magnesium vanadium oxide (Mg2VO3) [P-3m1], (10-12) surface, top layer Mg2VO3, then Mg2VO3 | r2SCAN+U | E_surf 1.19 J/m2
4H-SiC [P63mc], Cl on C's site next to vanadium (V, which isn't a vacancy) on Si's site | hybrid DFT (HSE06) (remark: shallow levels aren't counted) | highest stable charge state 3 e | most negative stable charge state -1 e
bismuth triiodide [P-31m], lithium interstitial defect, chemical potential limit: equilibrium with host decomposition phases | r2SCAN+rVV10 with HSE06 band edges (remark: further charges may be stable) | formation energy ΔEf with the Fermi level at the center of the bandgap -0.05 eV
MnAl2Se3S [P1], (001) surface, ending in half a plane of Al over 2 Se, from the bulk band edges | hybrid DFT (HSE06) | ionization potential (IP) 7.84 eV
Hg2Ge2AsP3 [C2], vacant phosphorus site, 4c site (0.25, 0.24, 0.28) | hybrid DFT (HSE06) (remark: further charges may be stable) | charge-state transition level (1+/1−) referenced to the VBM 0.37 eV | charge-state transition level (1+/1−) under the CBM 0.12 eV
barium indium phosphide (Ba3In2P4) [C2/c], vacant phosphorus site, crystallographic site 8f, atomic coordinates (0.16, 0.09, 0.57) | hybrid DFT (HSE06) (remark: further charges may be stable) | charge-state transition level (3+/1+) referenced to the VBM 0.12 eV | charge-state transition level (3+/1+) under the CBM 1.70 eV | charge-state transition level (1+/0) referenced to the VBM 1.05 eV | charge-state transition level (1+/0) under the CBM 0.77 eV | charge-state transition level (0/1−) referenced to the VBM 1.09 eV | charge-state transition level (0/1−) under the CBM 0.73 eV
rubidium cadmium chloride [Pnma], thulium incorporated on the cadmium sublattice | r2SCAN+rVV10 with HSE06 band edges (remark: further charges may be stable; 4f levels left out) | charge-state transition level (1+/0) referenced to the VBM 3.99 eV | charge-state transition level (1+/0) under the CBM 1.13 eV
strontium magnesium antimonide (SrMg2Sb2) [P-3m1], hydrogen interstitial defect, growth conditions most conducive to defect formation | r2SCAN+rVV10 with HSE06 band edges | charge-state +1 formation energy (EF at the VB maximum) 1.26 eV | charge-state -1 formation energy (EF at the VB maximum) 2.22 eV